Simulation summary

| crystal | space group | case | theory | remark | result |
|---|---|---|---|---|---|
| reaction Rh(hfac)* + O* → Rh* + CF3C(O)2CHC(CF3)O* on Rh(111) | - | hfac: hexafluoroacetylacetonate | RPBE//rev-vdW-DF2 | the saddle is only one stage's, and another may be higher; DFT didn't follow the whole path | E_act vs. separately adsorbed reactants 1.39 eV |
| gaseous HfCl(NMe2)2 | - | name: chlorobis(dimethylamido)hafnium | ωB97M-V without VV10//ωB97X-D3(BJ) | not checked against measurements | isotropic static electronic polarizability 20.2 Å3 |
| amorphous In-Zn oxide (In:Zn = 1:1) | - | O atom (of a hydroxyl; neighbours In at 2.20 Å (which has 4 O), In at 2.24 Å (6 O), In at 2.27 Å (5 O); H at 1.007 Å; 1.01 Å from the defect) at interstitial H (charge -1; as a hydroxyl; nearest metals Zn at 2.3 Å, In at 2.5 Å, In at 2.6 Å, In at 2.8 Å and In at 2.8 Å) | LAK ΔSCF on r2SCAN geometries | a learned potential made the glass; metals trap two of the electrons, and in HSE06 such forms are almost never as stable as charge +1; includes a lasting rearrangement of the glass; without the cell's charged background, about 0.2 eV higher per unit of positive charge | O 1s XPS binding energy shift vs. the mean over O atoms in the defect-free film 1.22 eV |
| a-SiO2 with a surface OH coverage of 4.1 per nm² | - | reaction O-H* + GaCl3 → O-GaCl2* + HCl, 1.45 nm² cell, gas at 10 Pa | transition-state theory on r2SCAN+rVV10 | this method missed its lab check on sticking probabilities; one patch of a glass that a learned potential made; the adsorbed and transition states count from slightly different forms of the surface; the reference surface relaxed to a lower form; the slab has a lower form | Arrhenius activation energy at 250 °C, relative to the adsorbed state 0.68 eV; log₁₀ of the Arrhenius prefactor for the surface reaction starting from the adsorbed state, in s⁻¹, at 250 °C 11.9; log k (base 10, k in s⁻¹) for the surface reaction from the adsorbed state at 250 °C 5.3 |
| β-Si3N4(0001) with 6.0 OH/nm² and 6.0 NH/nm² | - | reaction O-H* + SiMe2(NMe2)2 → O-SiMe2(NMe2)* + HNMe2 (SiMe2(NMe2)2 = bis(dimethylamino)dimethylsilane), 1.50 nm² cell, gas at 10 Pa | transition-state theory on r2SCAN+rVV10 | this method missed its lab check on sticking probabilities; a lower path may exist; the slab has a lower form | lg(r_net / s⁻¹) per site, competing pathways excluded, T = 150 °C -1.9; lg(r_net / s⁻¹) per site, competing pathways excluded, T = 250 °C -2.0; lg(r_net / s⁻¹) per site, competing pathways excluded, T = 350 °C -2.1; lg(r_net / s⁻¹) per site, competing pathways excluded, T = 450 °C -2.2 |
| MoSe2 (2H polytype, P63/mmc) containing 3.2×10²⁰ As atoms per cm³ on 1% of its Se lattice sites | - | bulk layered crystal, periodic array of neutral dopants, at the undoped r2SCAN+rVV10 lattice, no spin-orbit coupling | TASK on r2SCAN+rVV10 geometries | the same calculation in HSE06 missed its lab check | plasma effective mass of holes (undoped host, rigid bands, same carrier density) 0.909 m_0; unscreened free-carrier plasma energy from rigid emptying of the undoped host's valence bands to the same hole concentration 0.700 eV |
| ZnGaInO4 | P2/m | pair made of a zinc antisite on the gallium site and a hydrogen interstitial, with its cations ordered, in its lowest form at each charge | HSE | not checked against measurements | algebraically smallest eigenvalue of Pij, the elastic dipole tensor, in the 0 charge state (positive if the crystal expands) 5.5 eV; intermediate eigenvalue of the elastic dipole tensor in charge state 0 (positive for lattice expansion) 6.0 eV; elastic dipole tensor, max. principal value (q = 0, > 0 for expansion) 9.2 eV |
| In-Ga-O in the amorphous phase (In:Ga at. ratio 3:1) | - | O atom (bonded to 3 In and 1 Ga at 1.86 to 2.33 Å), defect-free, quenched sample 1 | HSE06 on r2SCAN geometries | such values missed their lab check; a learned potential made the glass | NQCC C_Q for ¹⁷O -3.31 MHz |
| Ge(100)-(2×1), with one OH and one H on each dimer, and every OH on the same side of the row | - | band of the O-H stretch of OH bonded to Ge (3 modes per cell) at the reacting site before the step O-H* + MoO2Cl2 → O-MoO2Cl* + HCl, 1.3 nm² cell | GGA-PBEsol | - | d_avg of the bonds involved in the stretching mode 0.976 Å |
| interstitial nitrogen in a monoclinic ZrO2(010) stack between TiN(001) electrodes, enriched by 5.5 O per nm² | - | 0.7 Å from the electrode's outer plane at interface 1, 9.2×10¹³ per cm² | GGA-PBEsol | one site in one model; includes a wider rearrangement of the stack; not checked against measurements | defect formation energy, EF set by the metal electrode, μ from the total energy of the N2 molecule 1.05 eV |
| diamond (C) | - | migration of the fluorine interstitial, path: the lowest for long-range travel, charge -1 | r²SCAN | depends on the cell's size | migration barrier 0.73 eV |
| CH3NC(CH3)(O)NCH3* → CH3NC(CH3)O* + CH3N* on Ni(111) | - | - | rev-vdW-DF2 | not checked against measurements | energy of reaction with all species adsorbed separately -1.71 eV |
| ferroelectric Pca2_1 Hf0.5Zr0.5O2(001) film sandwiched between Nb(110) electrodes under short-circuit conditions | - | 8 cation planes thick, ordered alloy, bcc Nb strained to fit the film, abrupt single-domain model, polarization counted from cubic fluorite | LDA on r2SCAN+rVV10 geometries | not checked against measurements | out-of-plane electric field E_film (negative if opposed to the polarization P) -1.0 MV/cm |
| cubic BAs | F-43m | yttrium incorporated on the boron sublattice, neutral, Y relaxed off the site, like an interstitial beside a vacancy | HSE06 (partly with r2SCAN force constants) + T-matrix and Boltzmann transport | the same calculation in r2SCAN missed its lab check; from a small supercell, whose images affect the defect strongly | κL at 300 K with 1 × 10¹⁷ defects/cm³ 1560 W/m·K; kL (300 K, defect conc. 1e18 cm⁻³) 1160 W/m·K; κ_lat(300 K) at a defect concentration of 1×10¹⁹ cm⁻³ 389 W/m·K; κ_latt(300 K) at a defect concentration of 1×10²⁰ cm⁻³ 97.9 W/m·K |
| the aqueous cleavage of the Ge-Si bond of GeH(GeH3)2-SiH3 (a cluster model of SiGe) by HF2⁻ | - | 3 further explicit waters, etchant at 1 mol/L, direct path with no adduct | LC-ωPBE-D3(BJ)/SMD//B3LYP-D4 | this method missed its lab check; no saddle was found, so a constrained structure stands in for it | ΔG(TS1) vs. separated reactants (Ge-F forms, Ge-Si breaks, 25 °C) 194.8 kJ mol⁻¹ |
| decomposition of adsorbed Al(C2H5)2 to adsorbed Al(C2H5) and adsorbed C2H5 on Al-terminated θ-CuAl2(001) | - | - | optB88-vdW//rev-vdW-DF2 | the same calculation in rev-vdW-DF2 missed its lab check | forward activation barrier from the adsorbed reactant 0.06 eV |
| TiO2 in the anatase structure with Ti-site substitution of 2 Sn per 8 f.u. | - | one quasi-random cell, stress-free, space group C2/m | r2SCAN+rVV10 | not checked against measurements | O-projected weight of the valence band edge 0.95; CBM Ti fraction 0.98 |
| near-interfacial V_O defect containing 2 added Cl atoms, a-HfO2 on a-In2O3 | - | 0.6 Å into the amorphous In2O3 from interface 1 | HSE | one site in one model | net spin moment, q = 0 0.00 μB |
| interstitial H atom near the interface of Al0.5Ga0.5N strained in-plane to GaN(0001) | - | 2.4 Å into the Al0.5Ga0.5N from interface 1, the Ga face, (0001), of GaN against Al0.5Ga0.5N, bonded to 1 N at charge +1, bonded to 2 Al + 1 Ga at charge -1, Fermi level at the VBM of GaN, against H2 molecules | r²SCAN | one site in one model; not checked against measurements | defect formation energy E_f for q = 0 2.91 eV; defect formation energy E_f for q = -1 4.30 eV |
| polar orthorhombic (Pca21) HfO2 with La on 6.25% of the cation sites and Nb on 6.25% of the cation sites | - | stress-free, one quasi-random Hf28La2Nb2O64 cell, single domain, axis 1 the long one and 3 along the polarization as counted from fluorite | GGA-PBEsol | not checked against measurements | elastic tensor component C44 85 GPa; elastic tensor component C55 82 GPa; elastic tensor component C66 120 GPa |
| SiO2 on relaxed Si0.25Ge0.75(001) | - | Si atom (bonded to 1 Si at 2.37 Å and 3 Ge at 2.40 to 2.41 Å; 8.0 Å into the Si0.25Ge0.75 from the interface) in a stack | HSE06 ΔSCF | atoms' shifts narrowly missed their lab check; one small model of the interface; the alloy is an ordered stand-in; the frozen core made Si's shifts 12% too large in test molecules | Si 2p CLS vs. mean BE inside Si0.25Ge0.75 0.00 eV |
| polar o-phase (Pca21) Hf0.5Zr0.5O2 (100) film with 6 layers of metal ions and vacuum on both sides | - | polar axis c, Hf and Zr in alternate planes, 1×2 cell, bare, doped with 2 Y for Hf and 1 O vacancy per 51 Å² cell, dopants in the outermost cation layer at the face with the lower vacuum level before doping | r2SCAN+rVV10 | this method missed its lab check; the doped film is only metastable; the doped film is only metastable with the dopants in the middle | E_seg(Y) relative to the slab's central layers (negative means segregation is preferred) -0.515 eV per Y |
| elementary step C2H2* → 2CH* on the Ir(111) surface | - | - | rev-vdW-DF2 | this method missed its lab check | forward activation barrier from the adsorbed reactant 0.63 eV; transition-state energy relative to the gas-phase reactant -2.43 eV |
| added oxygen atom in amorphous Ru72B28 | - | mean over cells, most stable site half filled in equilibrium with ideal triplet O2 gas | RPBE on rescaled r2SCAN geometries | not checked against measurements; a learned potential made the glass | base-10 logarithm of the gas pressure in bar at 25 °C 3.8; base-10 logarithm of the gas pressure in bar at 100 °C 5.0; base-10 logarithm of the gas pressure in bar at 400 °C 7.0 |
| hydroxylated m-ZrO2(-111) with 4.5 × 10¹⁴ bridging OH/cm² | - | reaction O-H* + HfCl4 → O-HfCl3* + HCl at a full inhibitor layer of (dimethylamino)trimethylsilane (bound by SiMe3(NMe2) + H* → SiC3H9* + C2H7N; 3.0 per nm²), less one molecule per cell,, 1.33 nm² cell, gas at 10 Pa | transition-state theory on r2SCAN+rVV10 | not checked against measurements; with estimated vibrations | log10 k_des (k_des in s⁻¹) for the gaseous product at 250 °C 13.0; log10 of the reaction probability at 250 °C 0.0 |
| greenockite (CdS) | - | arsenic incorporated on the sulfur sublattice | HSE | a charge may not be stable; a further charge may be stable; not checked against measurements | most positive stable charge state 5 e |
| otherwise hydrogen-terminated Si(110) surface | - | reaction Ge2H6(g) → Ge2H5* + H* (dissociative adsorption) at two bonded surface atoms (bare Si and bare Si), 1.25 nm² cell | HSE06-D3(BJ)//r2SCAN+rVV10 with a ωB97M-V cluster correction | r2SCAN+rVV10 missed its lab check on barriers | forward reaction barrier from the adsorbed state 0.68 eV; ETS − E(separated reactants) 0.08 eV; ΔE‡_overall, largest rise from any state to a subsequent one 0.68 eV |
| gas-phase dissociative electron attachment e⁻ + W(NtBu) → W⁻ + NtBu | - | - | ωB97M-V//ωB97X-D3(BJ) | not checked against measurements | 0 K thermochemical threshold energy 4.30 eV |
| gas-phase dissociative electron attachment e⁻ + tBuF → CH3CF(CH2)CH3⁻ (as loosely held pieces) + H | - | parent molecule: tert-butyl fluoride | CCSD(T)//ωB97X-D3(BJ) | not checked against measurements | 0 K thermochemical threshold energy 2.48 eV |
| wurtzite AlN containing 8.33 at.% lanthanum relative to total cations | - | stress-free, one quasi-random Al44La4N48 cell, uniform polarization reversal through the layered hexagonal structure | r2SCAN+rVV10 | this method missed its lab check; real films switch at far lower fields | ideal coercive field from the steepest point of the switching energy profile, forward 32.3 MV/cm; intrinsic coercive field from the maximum slope of the switching path, backward 31.9 MV/cm |
| Ga2O3 in the amorphous state | - | O atom (neighbours Ga at 1.83 Å (which has 4 O), Ga at 1.84 Å (4 O), Ga at 1.86 Å (4 O); 2.45 Å from the defect) at an O vacancy holding one H (charge +1; as H on metal; the missing O was bonded to 3 Ga; nearest metals Ga at 1.8 Å, Ga at 1.8 Å, Ga at 2.6 Å, Ga at 3.1 Å and Ga at 3.4 Å) | HSE06 ΔSCF on r2SCAN geometries | not checked against measurements; a learned potential made the glass; without the cell's charged background, about 0.2 eV higher per unit of positive charge | O 1s XPS binding energy shift vs. the mean over O atoms in the defect-free film 0.67 eV |
| oxygen vacancy near the a-Al2O3/a-InGa3Zn2O8 interface | - | 2.3 Å into the amorphous InGa3Zn2O8 from interface 2, total charge 0, reaction: the O vacancy + H2 → 2 H on its cations | HSE | one path at one site in one model; not checked against measurements | relative energy of the final state (zero: separated neutral site and H2 gas molecule) 0.05 eV |